| Compound | Case | Method | Remark | C_Q (e²qQ/h) of ¹¹⁵In [MHz] |
|---|---|---|---|---|
| amorphous InGaZnO4 (a-InGaZnO4) | In atom (bonded to 6 O at 2.13 to 2.27 Å), quenched, defect-free, sample ID 5 | LAK on r2SCAN geometries | such values missed their lab check, which had only other elements; a learned potential made the glass; the sign means little, as η is near 1 | 98 |